Computed values

PET-OMat-S (machine-learned potential) run on Na5YSe2S2 (P21) finished: min. optical phonon freq. at Γ (imag. as negative) = 40.25 1/cm
DFT-PBEsol run on clinocervantite (SbO2), under uniaxial strain of -3% in the [100] direction finished: min. optical phonon freq. at Γ (imag. as negative) = 85.28 1/cm
DFT-PBE run on hexagonal GaC (P63/mmc), fixed NbC cell finished: min. optical phonon freq. at Γ (imag. as negative) = -38.17 1/cm
DFT-PBEsol run on LaH2F (P6/mmm) finished: min. optical phonon freq. at Γ (imag. as negative) = 52.65 1/cm, one-third of the trace of the high-frequency dielectric tensor = 3.972
DFT-PBE run on alpha-CaF2, uniaxial [001] strain of +1%, laterally clamped finished: min. optical phonon freq. at Γ (imag. as negative) = 227.1 1/cm
DFT-PBE run on anatase TiO2, biaxially strained by +2.4% in the (001) plane, cell otherwise fixed finished: min. optical phonon freq. at Γ (imag. as negative) = -57.55 1/cm, one-third of the trace of the high-frequency dielectric tensor = 6.819, static refractive index n(0) averaged over directions = 2.611, Δn (n_e − n_o) = -0.069 [observed: unstrained TiO2 (anatase, I41/amd): electronic permittivity = 6.25 (single crystal, from square of refractive index), refractive index = 2.49 (visible), size of the birefringence = 0.073 (at 589 nm, uniaxial negative)]
PET-OMAD-S (machine-learned potential) run on Cd2SSe (P3m1), +1.5% uniaxial strain along [0001], other dimensions held finished: min. optical phonon freq. at Γ (imag. as negative) = 38.51 1/cm
SevenNet-l3i5 (machine-learned potential) run on monoclinic ThTi2O6 (C2/m), under uniaxial strain of +2% in the [001] direction finished: min. optical phonon freq. at Γ (imag. as negative) = 100.2 1/cm
EAM (force field) run on hcp Cu (P63/mmc), under uniaxial strain of +2% in the [11-20] direction finished: min. optical phonon freq. at Γ (imag. as negative) = 102.5 1/cm
DFT-PBE run on monoclinic Sc4AlN5 (C2/m) finished: min. optical phonon freq. at Γ (imag. as negative) = 190.0 1/cm, one-third of the trace of the high-frequency dielectric tensor = 10.20, static refractive index n(0) averaged over directions = 3.193
EAM (force field) run on orthorhombic Fe2PtPd2Ni3 (Pmm2) finished: min. optical phonon freq. at Γ (imag. as negative) = 102.3 1/cm
EAM (force field) run on 4H-Ag (P63/mmc), uniaxial [1-100] strain of +1.5%, laterally clamped finished: min. optical phonon freq. at Γ (imag. as negative) = 48.12 1/cm
DFT (LDA) run on hexagonal Na2MgZn (P63/mmc) finished: min. optical phonon freq. at Γ (imag. as negative) = 56.21 1/cm
MACE-MPA-0 (machine-learned potential) run on orthorhombic ZrTi7Si8 (Pmmm) finished: min. optical phonon freq. at Γ (imag. as negative) = -56.89 1/cm
DFT-PBEsol run on rhombohedral AlGaO3 (R32) finished: min. optical phonon freq. at Γ (imag. as negative) = 189.7 1/cm, one-third of the trace of the high-frequency dielectric tensor = 3.773, static refractive index n(0) averaged over directions = 1.942, Δn (n_e − n_o) = -0.026
SevenNet-l3i5 (machine-learned potential) run on rhombohedral InAlPAs (R3m) finished: min. optical phonon freq. at Γ (imag. as negative) = 77.65 1/cm